Simulation summary

[scalar-relativistic r2SCAN] an isolated pair of neutral Zn and Ga atoms, lowest electronic state found, spin-unrestricted: number of unpaired electrons (n_α − n_β) at r = 0.25 Å = 1, number of unpaired electrons (n_α − n_β) at r = 0.3 Å = 1, number of unpaired electrons (n_α − n_β) at r = 0.35 Å = 3, number of unpaired electrons (n_α − n_β) at r = 0.4 Å = 3, number of unpaired electrons (n_α − n_β) at r = 0.45 Å = 1, number of unpaired electrons (n_α − n_β) at r = 0.5 Å = 3
[detailed balance with unit sticking on optB88-vdW//rev-vdW-DF2] CH3NCH2(ads) on Mo(321) (remark: the same calculation in rev-vdW-DF2 missed its lab check on binding energies): base-10 logarithm of the desorption rate constant in s⁻¹ at 200 °C = -9.6, base-10 logarithm of the desorption rate constant in s⁻¹ at 300 °C = -4.8, base-10 logarithm of the desorption rate constant in s⁻¹ at 400 °C = -1.6
[DFT-r2SCAN] amorphous InGaZnO4 (cooled at 270 K/ps), O atom (bonded to 2 In, 1 Ga and 1 Zn; 3.71 Å from the defect) at interstitial H (charge +1; as a hydroxyl; nearest metals Zn at 2.6 Å, In at 2.6 Å, In at 2.7 Å, Ga at 3.4 Å and Ga at 3.4 Å) (remark: such values missed their lab check; a learned potential made the glass): C_Q(¹⁷O) = 3.27 MHz, electric-field-gradient (EFG) asymmetry η = 0.33
[DFT-r2SCAN] Cu (Fm-3m, #225), uniaxial strain ε_zz, z ⊥ (111), ε_xx = ε_yy = ε_xy = 0 (remark: not checked against measurements; in r2SCAN an instability sets in before the peak): ideal strength under uniaxial strain (first maximum of the true stress) = 24.5 GPa, engineering tensile strain at peak stress = 21 %, ideal strength σ_max normalised to the longitudinal elastic modulus = 0.086
[LAK on r2SCAN geometries] indium zinc oxide (amorphous, 1 In per 5 Zn), Zn atom (with a share of the trapped electrons; neighbours O at 1.92, 1.94 and 1.98 Å; nearest metal Zn at 2.69 Å; 2.18 Å from the defect) at an O vacancy (charge 0; the missing O was bonded to 3 In and 2 Zn; nearest metals In at 1.5 Å, Zn at 2.2 Å, Zn at 2.3 Å, In at 2.6 Å and In at 2.6 Å) (remark: such values missed their lab check; a learned potential made the glass; the sign means little, as η is near 1): ⁶⁷Zn NMR quadrupolar coupling parameter C_Q = 16.6 MHz, electric-field-gradient (EFG) asymmetry η = 0.88
[HSE06-D3(BJ)//r2SCAN+rVV10] clean Ge(001)-2×1, strained by −3.0% in its plane, reaction SiH3CH3(g) → SiH2CH3* + H* (dissociative adsorption) at the two atoms of one dimer (bare Ge and bare Ge), 2.41 nm² cell (remark: r2SCAN+rVV10 missed its lab check on barriers): activation energy from the adsorbed state = 0.76 eV, saddle-point energy relative to the separated reactants = 0.13 eV, reverse barrier = 1.83 eV, max(E_j − E_i) over all states i and later states j of the reaction path = 0.76 eV
[DFT-r2SCAN] interstitial oxygen in amorphous indium gallium oxide (In:Ga = 2:1), site whose relaxed q = 0 state is a peroxy group, bonds in Å: first O to Ga 1.88 and In 2.39, second O to Ga 1.90 and In 2.23 (remark: a learned potential made the glass; not checked against measurements, and a related check on crystals missed; a single hole may be bound too weakly; one site in one model; a lower form of another sort isn't counted): effective U of the defect = -0.78 eV
[ωB97M-V//ωB97X-D3(BJ)] gaseous P2H4, name: diphosphane (remark: not checked against measurements; the ion is at best metastable): AEA = -0.35 eV, VDE of the anion = 0.74 eV
[DFT-HSE06] wurtzite AlN with Be on 16.7% of the cation sites and Sn on 16.7% of the cation sites, stress-free, one quasi-random Al32Be8Sn8N48 cell: κ_⊥ (static, perpendicular to c, fixed strain) = 9.29, static dielectric constant parallel to c at constant strain, ε_∥^S = 10.88
[r2SCAN+rVV10//rev-vdW-DF2] Co/Si-terminated CoSi(100) with adsorbed SiClI3 (remark: the same calculation in rev-vdW-DF2 missed its lab check on binding energies; an adsorbate has partly split; the slab's lower magnetic state isn't used): adsorption Gibbs free energy ΔG_ads(T, p) at T = 200 °C and p = 10 Pa, harmonic approximation = -1.70 eV, adsorption Gibbs free energy ΔG_ads(T, p) at T = 300 °C and p = 10 Pa, harmonic approximation = -1.43 eV, adsorption Gibbs free energy ΔG_ads(T, p) at T = 400 °C and p = 10 Pa, harmonic approximation = -1.16 eV
[HSE06 ΔSCF on r2SCAN geometries] diamond cubic Si, indium substitutional (In(Si)), charge -1, atom: Si with 3 Si at 2.33 Å and 1 In at 2.52 Å, 2.5 Å from the defect (remark: such values missed their lab check; one k-point can split like atoms by about 0.3 eV; the frozen core may make Si's shifts 10 to 20% too large): Si 2p core-level binding energy shift from the defect-free crystal = -0.85 eV
[PBEsol on r2SCAN+rVV10 geometries] substrate-free ZrO2 film with a thickness of 6 cation layers, cut parallel to the (100) plane of the polar Pca21 crystal, polar axis c, 1×2 cell, bare, doped with 2 N for O and 1 O vacancy per 51 Å² cell, dopants in the outermost cation layer (remark: not checked against measurements; the doped film is only metastable): solution energy with NH3 consumed and H2O released = 2.598 eV per N, change in E_vac(dopant side) − E_vac(far side) due to doping = -0.55 eV
[DFT (LDA)] tetragonal (P42/nmc) Hf0.5Zr0.5O2 with Ti on 12.5% of the cation sites, clamped to the polar phase's (001) plane at +2% biaxial strain, in its own lowest orientation, one quasi-random Hf14Zr14Ti4O64 cell (remark: not checked against measurements; the tetragonal cell is distorted, and is tetragonal only on average): mean optical dielectric constant = 5.45
[transition-state theory on optB88-vdW//r2SCAN+rVV10] clean TiN(100) surface, reaction [C6H13S]* + MoCl5 → Cl* + [C6H13S]MoCl4 at a full inhibitor layer of hexanethiol (bound by HexSH → C6H13S* + ½ H2; 5.6 per nm²), cell footprint 1.78 nm², gas pressure set to 10 Pa (remark: not checked against measurements; a higher saddle may lie on the way; from a constrained structure, not a true saddle; the adsorbed precursor is ionized, so this holds only at about one per cell; with estimated vibrations): log10 of the site-normalized net reaction rate in s⁻¹ at 250 °C, with competing channels neglected = -20.6, log10 of the site-normalized net reaction rate in s⁻¹ at 400 °C, with competing channels neglected = -16.4, log10 of the site-normalized net reaction rate in s⁻¹ at 550 °C, with competing channels neglected = -13.7
[DFT-HSE06] oxygen vacancy with incorporated nitrogen near the interface of amorphous SiO2 on amorphous InGaZnO4, model 2, z = 1.2 Å into amorphous InGaZnO4, with z = 0 at interface 1 (remark: one site in one model): net spin magnetic moment in charge state +2 = 1 μ_B, length of the shortest bond formed by the N atom, with O, charge state +2 = 1.332 Å, IAO partial charge on N (charge state +2) = -0.59 e, highest Hirshfeld atomic spin density, on N, q = +2 = 0.49 μ_B
[r2SCAN-D4//ωB97X-D3(BJ)] abstraction reaction RuCl4 + H → RuCl3 + HCl in the gas phase (remark: the same calculation in ωB97M-V missed its lab check on activation energies; a ground state's spin is unsure; a far lower saddle may exist): 298 K activation enthalpy for the doublet channel measured from the separated-reactant asymptote = -145.2 kJ mol⁻¹
[rev-vdW-DF2] MoO(NH)(OH)* → MoO(OH)* + NH* on the Mo/N-terminated β-Mo2N(001) surface: r(Mo···N) of the scissile bond in the transition structure = 2.73 Å, magnitude of the imaginary vibrational wavenumber at the saddle point, slab kept rigid = 92 cm^-1, net Bader charge of the adsorbate at the transition state = -1.42 e, zero-point energy correction to the forward activation energy = -0.02 eV
[scalar-relativistic r2SCAN] an isolated pair of neutral Mg and Fe atoms, lowest electronic state found, classical scattering by the repulsive part of the potential, Mg striking Fe at rest, by laboratory energy (remark: not checked against measurements): cross-section for nuclear stopping at an energy of 144 eV = 173 eV Å², cross-section for nuclear stopping at an energy of 431 eV = 296 eV Å², cross-section for nuclear stopping at an energy of 1435 eV = 456 eV Å², cross-section for nuclear stopping at an energy of 4306 eV = 628 eV Å²
[PBE0-D3(BJ)//ωB97X-D3(BJ)] gas-phase dissociative ionization e⁻ + ZrF3(NMe2) → ZrF3⁺ + NMe2 + 2 e⁻ (remark: not checked against measurements): E_th (thermochemical, 0 K) = 11.67 eV
[DFT-r2SCAN] Mo3Al (Pm-3n, #223), nickel-on-molybdenum substitution (Ni(Mo)): defect relaxation volume (216-site supercell) = -3.3 Å^3, shortest defect–Mo distance = 2.49 Å, Bader net charge of the nickel atom forming the defect = -0.64 e
[LAK + Landauer transport] the Σ57 (774)[1-10] symmetric tilt grain boundary in bcc Ta (remark: the same calculation in r2SCAN missed its lab check): specific resistance = 0.753 fΩ m², electron reflection coefficient R (mean) = 55.2 %, specific Landauer conductance (per unit area) = 0.7330 ×10¹⁵ S/m²
[r2SCAN+rVV10] amorphous HfO2 network, reaction Hf-O + HBr → Hf-Br + H-O of one molecule with one Hf-O bond, one bond selected for low E_TS, r = 2.21 Å, CN(attacked Hf) = 7 O, CN(leaving O) = 3 Hf, θ(Hf–O–Hf) = 93° and 122° relative to the bond (remark: a learned potential made the glass; other bonds change too; the molecule splits at another bond first; the attacked bond doesn't fully break): zero-point vibrational energy correction to the reaction energy (isolated molecule and bare glass as reactants) = 0.16 eV
[DFT-r2SCAN] wurtzite-type AlN with gallium substituted on 12.5% and gadolinium on 12.5% of the cation sites, no applied stress, one SQS realization with cell contents Al36Ga6Gd6N48: κ_⊥ (static, perpendicular to c, fixed strain) = 9.31, static dielectric constant parallel to c at constant strain, ε_∥^S = 10.97
[DLPNO-CCSD(T)/CBS//B3LYP-D4 plus ωB97M-V/SMD solvation with no outer waters] the aqueous equilibrium [HfF4(H2O)2] + F⁻ ⇌ [HfF5(H2O)2]⁻ (remark: the same calculation in ωB97M-V/SMD missed its lab check; the method's mean absolute error on like measurements is 9.5 log units): log K for binding at 25 °C = 15.8
[ωB97M-V/SMD//B3LYP-D4] third transition state of HF attack on the silicon nitride model cluster Si(NH2)3-NHSi(NH2)3 in aqueous solution (Si–N cleavage pathway), 3 further explicit waters, etchant at 1 mol/L, associative path; at this point: H transfer: Wiberg bond index (WBI) for the Si-N bond to the departing group = 0.48, q_IAO(central Si) = 1.75 e, IAO charge on the leaving N = -0.95 e
[DD-PBE0] interstitial hydrogen in amorphous indium zinc oxide (In:Zn = 1:3), site-averaged (remark: a learned potential made the glass; leaves out levels buried in the valence band, so may be too shallow; some of its traps are shallow in r2SCAN, and may ionise in a larger cell): occupied Kohn-Sham level of H relative to the CBM, charge state -1 = -2.27 eV
[transition-state theory on ωB97M-V//r2SCAN+rVV10] a-SiO2 (4.1 OH/nm²), reaction O-H* + LaCp3 → O-La(C5H5)2* + CpH (LaCp3 = tris(cyclopentadienyl)lanthanum), cell footprint 1.45 nm², gas pressure set to 10 Pa (remark: r2SCAN+rVV10 missed its lab check on sticking probabilities; one patch of a glass that a learned potential made; the slab has a lower form): Arrhenius activation energy of the surface reaction starting from the adsorbed state at 250 °C = 0.67 eV, log10 of the surface reaction rate constant relative to the adsorbed state, k in s⁻¹, T = 250 °C = 6.0, base-10 logarithm of the reverse rate coefficient in s⁻¹ at 250 °C = 4.0, log10 of the reaction probability per surface collision at 250 °C = 0.0
[r2SCAN+rVV10] a-SiOCN containing 11 at.% H (Si40O40N18C10H14 cell), reaction Si-O + H2 → Si-H + H-O of one molecule with one Si-O bond, attack at the Si of one SiO3C1 unit, 1.63 Å bond taken as typical, leaving O shared by 2 Si with a bridging angle of 160° (remark: this method missed its lab check on reaction energies; the glass is a bond-switching model): free energy change of the reaction at 25 °C with every gaseous species at 1 bar = 2.75 eV, free energy change of the reaction at 400 °C with every gaseous species at 1 bar = 3.23 eV, free energy change of the reaction at 900 °C with every gaseous species at 1 bar = 3.86 eV
[HSE06 on r2SCAN+rVV10 geometries] P21/c monoclinic phase of HfO2 with Sc dopants at 6.25% of cation sites and charge-neutralizing O vacancies at 1.56% of sites, no applied stress, one SQS realization with cell contents Hf30Sc2O63 (remark: not checked against measurements): offset of the highest occupied level from that of the polar Pca2_1 phase, aligned at the anions = 0.03 eV, ΔE_C relative to the polar Pca21 phase (aligned at the anions) = 0.18 eV
[DFT-HSE06] nitrogen incorporated in place of oxygen in an amorphous oxide of In, Ga and Zn in the atomic ratio 2:3:1, O site with Ga–O = 1.87 Å and In–O = 2.12, 2.14 Å before defect formation (remark: a learned potential made the glass; not checked against measurements, and a related check on crystals missed; one site in one model): O vacancy filling energy relative to ½N2 (q = 0 empty, q = -1 filled, E_F at the CBM, negative if exothermic) = 0.79 eV, O vacancy filling energy relative to ½N2 (q = +2 empty, q = -1 filled, E_F at the CBM, negative if exothermic) = 0.55 eV
[ωB97M-V/SMD//B3LYP-D4 with 12 explicit outer waters] reaction [Ru(H2O)6]³⁺ + I⁻ ⇌ [RuI(H2O)5]²⁺ + H2O in aqueous solution (remark: this method missed its lab check; the method's mean absolute error on like measurements is 1.8 log units): log K for binding at 25 °C = 2.3, Δ_rG⦵(25 °C) = -12.9 kJ mol⁻¹
[rev-vdW-DF2//r2SCAN+rVV10] (10-10) face of beta-Si3N4, initially pristine, after chlorine adsorption to a coverage of 6.0 atoms per nm², surface area of 1.32 nm² per cell (remark: a rebuilt layer, which a real surface needn't reach): surface-modification-induced change in vacuum level relative to the electrostatic potential at the slab center = 0.03 eV